Calculated properties

| compound | space group | case | theory | remark | result |
|---|---|---|---|---|---|
| monoclinic zirconium(IV) oxide | - | Ta–Ca defect pair (TaZr–CaZr) | HSE06 | - | binding energy Eb (isolated defects minus complex) for Ca(Zr)²⁻ + Ta(Zr)¹⁺ ⇌ (Ca(Zr)–Ta(Zr))¹⁻ 0.51 eV; binding energy Eb (isolated defects minus complex) for Ca(Zr)²⁻ + Ta(Zr)⁰ ⇌ (Ca(Zr)–Ta(Zr))²⁻ 0.13 eV |
| baddeleyite-type hafnium(IV) oxide | - | In–C defect pair (InHf–CO) | r2SCAN | the host may rearrange around C_O–In_Hf(+2) | binding energy Eb (isolated defects minus complex) for C(O)³⁺ + In(Hf)¹⁻ ⇌ (C(O)–In(Hf))²⁺ 1.17 eV |
| 4H-carborundum | - | vacancy–B defect pair (VSi–BSi) | r2SCAN | B_Si–v_Si can rearrange into a lower defect; v_Si can rearrange into a lower defect | binding energy Eb (isolated defects minus complex) for B(Si)¹⁻ + V(Si)⁰ ⇌ (B(Si)–V(Si))¹⁻ 0.19 eV; binding energy Eb (isolated defects minus complex) for B(Si)¹⁻ + V(Si)¹⁻ ⇌ (B(Si)–V(Si))²⁻ -0.28 eV; binding energy Eb (isolated defects minus complex) for B(Si)¹⁻ + V(Si)²⁻ ⇌ (B(Si)–V(Si))³⁻ -0.55 eV |
| HfZrO4 | Pc | Ga on Hf's site next to W on Hf's site, an ordered alloy | r2SCAN | a level of Ga_Hf–W_Hf may be missing | binding energy Eb (isolated defects minus complex) for Ga(Hf)⁰ + W(Hf)²⁺ ⇌ (Ga(Hf)–W(Hf))²⁺ 0.44 eV; binding energy Eb (isolated defects minus complex) for Ga(Hf)¹⁻ + W(Hf)²⁺ ⇌ (Ga(Hf)–W(Hf))¹⁺ 0.67 eV; binding energy Eb (isolated defects minus complex) for Ga(Hf)¹⁻ + W(Hf)¹⁺ ⇌ (Ga(Hf)–W(Hf))⁰ 0.42 eV; binding energy Eb (isolated defects minus complex) for Ga(Hf)¹⁻ + W(Hf)⁰ ⇌ (Ga(Hf)–W(Hf))¹⁻ 0.06 eV; binding energy Eb (isolated defects minus complex) for Ga(Hf)¹⁻ + W(Hf)¹⁻ ⇌ (Ga(Hf)–W(Hf))²⁻ -0.01 eV |
| α-aluminum(III) oxide | - | Si–La defect pair (SiAl–LaAl) | PBE0 | - | binding energy Eb (isolated defects minus complex) for La(Al)²⁺ + Si(Al)¹⁺ ⇌ (La(Al)–Si(Al))³⁺ -0.36 eV; binding energy Eb (isolated defects minus complex) for La(Al)¹⁺ + Si(Al)¹⁺ ⇌ (La(Al)–Si(Al))²⁺ -0.08 eV; binding energy Eb (isolated defects minus complex) for La(Al)⁰ + Si(Al)¹⁺ ⇌ (La(Al)–Si(Al))¹⁺ 0.23 eV; binding energy Eb (isolated defects minus complex) for La(Al)⁰ + Si(Al)¹⁻ ⇌ (La(Al)–Si(Al))¹⁻ 0.50 eV |
| β-Ga2O3 | C2/m | Mg on Ga's site next to Zn on Ga's site | HSE06 | the host may rearrange around Mg_Ga–Zn_Ga(+1) | binding energy Eb (isolated defects minus complex) for Fermi level at the host's own trapped hole's level 0.25 eV |
| wurtzite GaN | P63mc | Mg on Ga's site next to interstitial Be | HSE06 | - | binding energy Eb (isolated defects minus complex) for Mg(Ga)¹⁻ + Beᵢ²⁺ ⇌ (Mg(Ga)–Beᵢ)¹⁺ 1.27 eV |
| α-quartz silicon(IV) oxide | No. 154 | P–Ga defect pair (PSi–GaSi) | HSE06 | - | binding energy Eb (isolated defects minus complex) for p-type limit, EF = Ev 0.37 eV; binding energy Eb (isolated defects minus complex) for EF = Ev + Eg/2 1.43 eV; binding energy Eb (isolated defects minus complex) for neutral defects 6.44 eV |
| bixbyite diindium trioxide | No. 206 | vacancy–C defect pair (VO–CO) | HSE06 | C_O–v_O(+6) may not be converged; the host may rearrange around C_O(+4) | binding energy Eb (isolated defects minus complex) for C(O)⁴⁺ + V(O)²⁺ ⇌ (C(O)–V(O))⁶⁺ -1.58 eV |
| hexagonal germanium(IV) oxide | - | Y–F defect pair (YGe–FO) | HSE06 | the host may rearrange around F_O–Y_Ge(+2); Y_Ge can rearrange into a lower defect; the host may rearrange around Y_Ge(+1) | binding energy Eb (isolated defects minus complex) for F(O)¹⁺ + Y(Ge)¹⁺ ⇌ (F(O)–Y(Ge))²⁺ 0.91 eV |